DFT results

- gaseous PbS, name: lead monosulfide: ωB97M-V without VV10//ωB97X-D3(BJ) dipole moment 4.19 D
- amorphous SiO2 with 4.1×10¹⁴ OH/cm², reaction O-H* + SiH3Cl → O-SiH3* + HCl, 1.45 nm² surface unit cell: ωB97M-V//r2SCAN+rVV10 (remark: r2SCAN+rVV10 missed its lab check on barriers; one patch of a glass that a learned potential made; the reference surface relaxed to a lower form; the slab has a lower form) transition-state energy (relative to the separated reactants) 0.44 eV